perovskite KMgF3 in Pm-3m (+1% biaxial strain in the (001) plane) was studied in DFT-PBEsol, where its E_strain equals 1.006 meV atom⁻¹ and its average of the two in-plane principal stresses (tension taken as positive) equals 1.487 GPa.